Calculated properties

At the r2SCAN+rVV10 level, a surface Ni atom (bonded to 9 Ni, and to C of the adsorbate; 0.1 Å above the adsorbate-free surface's top heavy atom; one of 4 alike) beside the adsorbed product of the step CoCp(CO)2 → Co(C5H5)(CO)* + CO* on bare Ni(111) (coverage 1.20 per nm²) (remark: the product may have lower forms) shows a minimum bond distance r_min(Ni–Ni) of 2.43 Å, a longest Ni-Ni bond distance of 2.51 Å and a r(Ni_surf–C_ads) of 1.94 Å.